First-principles data

AgCuAl2Se4 (I-42m) by r2SCAN+D3(BJ) => conduction-band effective mass 0.16 m₀